{"formula": "CoCp(CO)2 adsorbed on 4H-SiC(0001), with one H on each top Si atom", "case": "associative (non-dissociative) adsorption at 1.02 nm⁻²", "xc": "r2SCAN+rVV10", "surface distortion energy [eV]": 0.00, "adsorbate strain energy (distortion/interaction analysis) [eV]": 0.00, "interaction energy (E_int) of the distorted fragments, adsorbate and surface [eV]": -0.39, "adsorption energy contribution from nonlocal vdW correlation [eV]": -0.32}
{"formula": "O2 on fluorinated wurtzite ZnO(0001) (5.6 bridging F/nm²)", "case": "associative (non-dissociative) adsorption at 0.92 nm⁻²", "xc": "r2SCAN+rVV10", "remark": "the slab has an unscreened polarization field", "surface distortion energy [eV]": 0.00, "adsorbate strain energy (distortion/interaction analysis) [eV]": 0.00, "interaction energy (E_int) of the distorted fragments, adsorbate and surface [eV]": -0.27, "adsorption energy contribution from nonlocal vdW correlation [eV]": -0.13, "zero-point energy change upon adsorption (ΔZPE) [eV]": 0.02, "largest harmonic wavenumber of the adsorbed species [1/cm]": 1590}
{"formula": "atomic N on Br/Si(100)-(2×1) with a single Br bonded to every dimer atom", "case": "coverage of 0.85 nm⁻²", "xc": "r2SCAN+rVV10", "remark": "distant slab atoms move, so it may depend on the cell's size; a bond of the surface opens", "surface distortion energy [eV]": 2.56, "interaction energy (E_int) of the distorted fragments, adsorbate and surface [eV]": -7.16, "adsorption energy contribution from nonlocal vdW correlation [eV]": -0.11, "zero-point energy change upon adsorption (ΔZPE) [eV]": 0.11, "largest harmonic wavenumber of the adsorbed species [1/cm]": 825}
{"formula": "Ti(OiPr)4 adsorbed on fluorinated bixbyite Y2O3(111), with 3.1 bridging F per nm²", "case": "associative (non-dissociative) adsorption at 0.52 nm⁻²", "xc": "r2SCAN+rVV10", "surface distortion energy [eV]": 0.42, "adsorbate strain energy (distortion/interaction analysis) [eV]": 1.05, "interaction energy (E_int) of the distorted fragments, adsorbate and surface [eV]": -4.77, "adsorption energy contribution from nonlocal vdW correlation [eV]": -1.01}
{"formula": "Si(OEt)4 adsorbed on fluorinated bixbyite In2O3(111), with 3.4 bridging F per nm²", "case": "associative (non-dissociative) adsorption at 0.56 nm⁻²", "xc": "r2SCAN+rVV10", "remark": "a bond of the surface opens", "surface distortion energy [eV]": 0.64, "adsorbate strain energy (distortion/interaction analysis) [eV]": 2.76, "interaction energy (E_int) of the distorted fragments, adsorbate and surface [eV]": -5.68, "adsorption energy contribution from nonlocal vdW correlation [eV]": -0.86}
{"formula": "SiMe3(NMe2) adsorbed on AlN(10-10), with one NH2 on each top Al and one H on each top N", "case": "associative (non-dissociative) adsorption at 1.08 nm⁻²", "xc": "r2SCAN+rVV10", "surface distortion energy [eV]": 0.01, "adsorbate strain energy (distortion/interaction analysis) [eV]": 0.01, "interaction energy (E_int) of the distorted fragments, adsorbate and surface [eV]": -0.61, "adsorption energy contribution from nonlocal vdW correlation [eV]": -0.38}
{"formula": "Me3In on the clean (110) face of InAs", "case": "associative (non-dissociative) adsorption at 0.64 nm⁻²", "xc": "r2SCAN+rVV10", "remark": "partly dissociated, with a bond stretched by over 18%; at best metastable, as a reacted form is lower in r2SCAN+rVV10", "surface distortion energy [eV]": 0.56, "adsorbate strain energy (distortion/interaction analysis) [eV]": 2.24, "interaction energy (E_int) of the distorted fragments, adsorbate and surface [eV]": -4.14, "adsorption energy contribution from nonlocal vdW correlation [eV]": -0.38}
{"formula": "ZnEt2 adsorbed on GaN(0001), with three Cl for every four top Ga atoms", "case": "associative (non-dissociative) adsorption at 0.95 nm⁻²", "xc": "r2SCAN+rVV10", "remark": "the slab has an unscreened polarization field", "surface distortion energy [eV]": 0.01, "adsorbate strain energy (distortion/interaction analysis) [eV]": 0.01, "interaction energy (E_int) of the distorted fragments, adsorbate and surface [eV]": -0.48, "adsorption energy contribution from nonlocal vdW correlation [eV]": -0.33}
{"formula": "GaMe3 adsorbed on α-cristobalite SiO2(101) with 4.9 Si-H per nm²", "case": "coverage 0.61 per nm², intact", "xc": "r2SCAN+rVV10", "surface distortion energy [eV]": 0.03, "adsorbate strain energy (distortion/interaction analysis) [eV]": 0.04, "interaction energy (E_int) of the distorted fragments, adsorbate and surface [eV]": -0.54, "adsorption energy contribution from nonlocal vdW correlation [eV]": -0.29}
{"formula": "ZrCl4 on a 2×2 GaAs(100) surface terminated in As dimers, one H per dimer", "case": "associative (non-dissociative) adsorption at 0.78 nm⁻²", "xc": "r2SCAN+rVV10", "surface distortion energy [eV]": 0.17, "adsorbate strain energy (distortion/interaction analysis) [eV]": 0.79, "interaction energy (E_int) of the distorted fragments, adsorbate and surface [eV]": -1.89, "adsorption energy contribution from nonlocal vdW correlation [eV]": -0.45, "zero-point energy change upon adsorption (ΔZPE) [eV]": 0.01, "largest harmonic wavenumber of the adsorbed species [1/cm]": 405}
{"formula": "GaMe3 adsorbed on bare WC(0001), ending in W", "case": "coverage 1.14 per nm², intact", "xc": "r2SCAN+rVV10", "remark": "at best metastable, as a reacted form is lower in r2SCAN+rVV10", "surface distortion energy [eV]": 0.20, "adsorbate strain energy (distortion/interaction analysis) [eV]": 0.66, "interaction energy (E_int) of the distorted fragments, adsorbate and surface [eV]": -3.03, "adsorption energy contribution from nonlocal vdW correlation [eV]": -0.64}
{"formula": "HfCp(NMe2)3 adsorbed on bare C54-TiSi2(001)", "case": "associative (non-dissociative) adsorption at 0.64 nm⁻²", "xc": "r2SCAN+rVV10", "remark": "partly dissociated, with a bond stretched by over 18%; the thin slab distorts; the surface is metastable, as it has a lower form; at best metastable, as a reacted form is lower in r2SCAN+rVV10", "surface distortion energy [eV]": 1.33, "adsorbate strain energy (distortion/interaction analysis) [eV]": 5.00, "interaction energy (E_int) of the distorted fragments, adsorbate and surface [eV]": -8.48}